Calculated properties

With r2SCAN, we obtain for VCuO3 in Cmcm a density of 3.898 g/cm³, a mean distance to the nearest neighbour of 1.777 Å, a lattice constant a of 5.319 Å, a lattice constant b of 10.08 Å, a lattice constant c of 5.164 Å and a mean distance from the Cu site to its 5 nearest neighbours of 2.091 Å.
Calculations on Y2NiCu in Amm2 with PBEsol yield a density of 6.220 g/cm³, a mean distance to the nearest neighbour of 2.690 Å, a lattice constant a of 4.295 Å, a lattice constant b of 3.701 Å, a lattice constant c of 10.08 Å and a mean distance from the Y site to its 7 nearest neighbours of 2.889 Å.
Calculations on WScMgCaO6 in Cm with r2SCAN yield a density of 5.587 g/cm³, a mean distance to the nearest neighbour of 2.010 Å, a lattice constant a of 9.324 Å, a lattice constant b of 5.631 Å, a lattice constant c of 5.356 Å and a β of the conventional cell of 124.6 °.
With r2SCAN, we obtain for Zn3Pb2S2Te3 in R3m a density of 5.703 g/cm³, a mean distance to the nearest neighbour of 2.582 Å, a lattice constant a of 4.227 Å, a lattice constant c of 59.69 Å and a mean distance from the Pb site to its 4 nearest neighbours of 3.042 Å.
With r2SCAN, we obtain for Ti2ZnSn in P4/mmm a density of 6.815 g/cm³, a mean distance to the nearest neighbour of 2.865 Å, a lattice constant a of 4.052 Å, a lattice constant c of 4.153 Å and a mean distance from the Sn site to its 12 nearest neighbours of 2.889 Å.
Calculations on V3Nb3C2N4 in P3m1 with r2SCAN yield a density of 7.140 g/cm³, a mean distance to the nearest neighbour of 2.102 Å, a lattice constant a of 3.047 Å, a lattice constant c of 14.80 Å and a mean distance from the Nb site to its 6 nearest neighbours of 2.196 Å.
Calculations on CdMg2Te3 in Imm2 with PBEsol yield a density of 4.477 g/cm³, a mean distance to the nearest neighbour of 2.791 Å and a mean distance from Mg to its 4 nearest neighbours of 2.787 Å.
Calculations on Cu2AgPt in P4mm with PBEsol yield a density of 13.16 g/cm³, a mean distance to the nearest neighbour of 2.540 Å, a lattice constant a of 2.795 Å and a mean distance from the Pt site to its 12 nearest neighbours of 2.739 Å.